Calculated properties

compound  space group  case  functional  remark  result
H2O2 adsorbed on chlorinated rutile TiO2(110), with 2.6 terminal Cl and 2.6 bridging Cl per nm²  -  coverage 0.87 per nm², reacted: split into OH (on Ti) and OH (on Cl), 1 O-O bond opened  rev-vdW-DF2//r2SCAN+rVV10  not checked against measurements; depends on the slab's thickness; other products may be lower  reactive chemisorption energy, gas-phase reference (negative = exothermic) -1.95 eV
fluorite-type CoSi2  Fm-3m  W on Co's site  GGA-PBEsol  not checked against measurements  lowest principal value of the force dipole tensor (positive when it dilates the crystal) 3.6 eV; median of the three elastic dipole tensor eigenvalues (positive when the crystal tends to expand) 16.9 eV; P_1 (elastic dipole principal values ordered P_1 ≥ P_2 ≥ P_3, positive for dilatation of the crystal) 16.9 eV